DFT results

antiparallel bilayer of H-WTe2 on GaS in AbbA CbC stacking, stacking sequence read from the bottom up, capital letters denote anions, lattice-matched by strain by optB86b-vdW (remark: not checked against measurements; sensitive to the choice of valence shells) → energy difference from the AbbA BaB stacking order 14.38 meV per unit cell, interlayer gap Δz between the interfacial atomic planes 3.359 Å